{"compound": "PbHfSb₂S₂", "space_group": "P4mm", "method": "GGA-PBE", "volume [A^3/atom]": 24.9}
{"compound": "BiSbSeTe₂", "space_group": "P2₁/m", "system": "(010) in-plane biaxial strain of +1.6%", "method": "HSE06+D3(BJ)", "calculated band gap [eV]": 0.39}